When cadmium at the niobium position in rhombohedral lithium metaniobate (R3c) is calculated with HSE06 hybrid DFT, the shortest Cd–O bond length, q = -3 is 2.16 Å and the cadmium displacement from the lattice site in the -3 charge state is 0.01 Å.